{"formula": "NbVO₄ (1 0 0)", "sg": "I4̄m2, No. 119", "case": "3.9 Å film", "xc": "DFT-PBEsol", "workfunction [eV]": 4.62}
{"formula": "MoVTi₂N₂ (1 0 0)", "sg": "Imm2, No. 44", "case": "8.0 Å film", "xc": "DFT-PBEsol", "workfunction [eV]": 3.65}
{"formula": "FeZrRbAs₂ (1 0 0)", "sg": "I4̄m2, No. 119", "case": "8.4 Å film", "xc": "DFT-PBEsol", "workfunction [eV]": 3.49}
{"formula": "Ag₂Li₃ (1 1 0)", "sg": "P4/mmm, No. 123", "case": "8.9 Å film", "xc": "DFT (r2SCAN)", "workfunction [eV]": 3.36}
{"formula": "CoB (0 0 1)", "sg": "Pnma, No. 62", "case": "3.9 Å film", "xc": "DFT-PBE", "workfunction [eV]": 5.23}
{"formula": "AlPdLi₂ (1 1 0)", "sg": "F4̄3m, No. 216", "case": "6.5 Å film", "xc": "DFT-PBEsol", "workfunction [eV]": 3.73}
{"formula": "Li2Ag5", "sg": "C2/m", "case": "(100) surface, 9.6 Å film", "xc": "DFT-PBEsol", "workfunction [eV]": 3.91}
{"formula": "ordered MnSi₀.₅Ge₀.₅ (1 0 0)", "sg": "P2₁, No. 4", "case": "9.1 Å film", "xc": "DFT-PBEsol", "workfunction [eV]": 4.36}